r²SCAN+rVV10 predicts that NaK$_{2}$Sb (space group F-43m, no. 216) has a density of 2.86 g cm⁻³, a ΔE vs. competing phases of 24 meV/atom and a cohesive energy of the solid of 2.00 eV atom⁻¹.
r²SCAN, from the optical spectrum gives MoKO$_{3}$ (space group Pm-3m, no. 221) a free-carrier plasma energy of 5.08 eV.